{"compound": "ZrB2", "space_group": "P6/mmm", "system": "Ga migration by the vacancy mechanism, on Zr's site, paired with a vacancy of Zr, rich limits set by the pure elements or spontaneous vacancies, ignoring other compounds", "method": "r²SCAN", "remark": "this method missed its lab check; may not be converged with the cell's size; diffusion in real samples may be far faster", "activation energy of diffusion with equilibrium vacancies, Zr-rich [eV]": 9.44, "activation energy of diffusion with equilibrium vacancies, B-rich [eV]": 6.24}
{"compound": "reaction Al(CH3)* + H* → Al* + CH4* on Al/Cu-terminated θ-CuAl2(101)", "method": "optB88-vdW//rev-vdW-DF2", "remark": "this method puts whole depositions too far uphill", "ΔE_rxn (species adsorbed separately) [eV]": -0.07}
{"compound": "wurtzite GaN", "space_group": "P63mc", "system": "Be on Ga's site next to Be on Ga's site, charge -1, Cs symmetry, local vibrational mode: the 6th highest of 9, in a phonon gap", "method": "r²SCAN", "mode kinetic energy fraction on the defect Be with the longer nearest-neighbor Be–N distance": 0.29, "mode kinetic energy fraction on N at 1.77 Å from the defect's Be": 0.15, "mode kinetic energy fraction on N at 1.84 Å from the defect's Be": 0.12, "mode kinetic energy fraction on N at 1.80 Å from the defect's Be": 0.11, "mode kinetic energy fraction on N at 1.81 Å from the defect's Be": 0.10, "angle between the c axis and the displacement of the defect Be atom farther from its nearest N [deg]": 47}
{"compound": "m-hafnia", "system": "Cu_i–Mg_Hf complex, charge 0, spin 1/2, about C1 symmetry, nucleus: O with 1 Cu at 1.90 Å, 2 Hf at 2.08 to 2.16 Å and 1 Mg at 2.27 Å, 1.9 Å from the atom with the most spin", "method": "HSE06", "integrated p spin density inside the atomic PAW sphere [electrons]": 0.075}
{"compound": "the aqueous oxidation of the Ge-Ge bond of GeH2-Ge on an edge of a ten-atom cage cut from germanium and capped with H, as on a (100) face (a cluster model of germanium) by H2O2", "system": "3 further explicit waters, etchant at 1 mol/L, one-step oxidation", "method": "B3LYP-D4/C-PCM", "remark": "this method missed its lab check; B3LYP-D4 and ωB97M-V disagree, so the saddle may be misplaced; ωB97M-V's barriers for Ge and SiGe are far above those from measured etch rates", "ΔG(lower → upper point) at T = 25 °C using the barrier-determining pair from ωB97M-V [kJ/mol]": 138.9}
{"compound": "cyclo[C(CHCH3)CHCHCHCH] on the mixed Ni/Si-terminated (010) surface of NiSi (b < a < c setting)", "method": "RPBE//rev-vdW-DF2", "remark": "the same calculation in rev-vdW-DF2 missed its lab check on binding energies", "Gibbs adsorption energy within the harmonic approximation at 200 °C and 10 Pa [eV]": 0.04, "Gibbs adsorption energy within the harmonic approximation at 300 °C and 10 Pa [eV]": 0.36, "Gibbs adsorption energy within the harmonic approximation at 400 °C and 10 Pa [eV]": 0.67}
{"compound": "carbon", "space_group": "Fd-3m", "system": "Cu in an interstitial site at the intrinsic (111) stacking fault, defect charge of +1", "method": "PBEsol on rescaled r²SCAN geometries (VASP)", "remark": "not checked against measurements", "minimum segregation energy over the fault sites (E_seg < 0 when bound) [eV]": -1.199}
{"compound": "clean cubic TaN(100) in a distorted geometry", "system": "Mo atom (in Cl4MoO; bonded to O and 4 Cl, and to N and 2 Ta of the surface) of reacted MoOCl4 (split into Cl4Mo (on N and Ta) and O (on Ta)), surface coverage 0.65 nm⁻²", "method": "RPBE ΔSCF on r²SCAN+rVV10 geometries", "remark": "not checked against measurements; the thin slab distorts; the surface is metastable, as it has a lower form; the slab is probably too thin, so it may be 0.4 eV off; other products may be lower; less sure for a transition metal in a compound", "EB(Mo 3d5/2) + φ(adsorbate-free surface) − EB(Mo 3d5/2 of gaseous MoOCl4, site bonded to O and 4 Cl) [eV]": -7.96}